Simulation summary

near-interface O vacancy with added NH, for a-La2O3 on a-SiO2, 1.8 Å into the a-La2O3 from interface 1
functional: HSE06
remark: one site in one model; the passivant doesn't stay bonded at the defect; includes a wider rearrangement of the stack; an unsure charge correction; this method missed its lab check
+6/+4 trap level above the valence band edge of amorphous La2O3: 1.98 eV
+4/0 trap level above the valence band edge of amorphous La2O3: 2.30 eV